First-principles data

Boltzmann equation in PET-MAD, on a structure that the potential relaxed and DFT didn't gives La4Ge2TeI2 (#164) (temperature: 300) a MLIP-BTE fraction of phonon thermal conductivity arising from intermode tunneling at room temperature of 2 %, a proportion of heat-carrying phonon scattering due to 4-phonon interactions at room temperature (Peierls-Boltzmann equation, machine-learning force field) of 11 % and a mean free path above which phonons carry half of the heat at room temperature (Boltzmann transport, machine-learned potential) of 25.8 nm.
Boltzmann equation in PET-MAD, on a structure that the potential relaxed and DFT didn't predicts that RbSrSb (#194) (temperature: 300) has a MLIP-BTE fraction of phonon thermal conductivity arising from intermode tunneling at room temperature of 8 %, a proportion of heat-carrying phonon scattering due to 4-phonon interactions at room temperature (Peierls-Boltzmann equation, machine-learning force field) of 16 % and a mean free path above which phonons carry half of the heat at room temperature (Boltzmann transport, machine-learned potential) of 13.3 nm.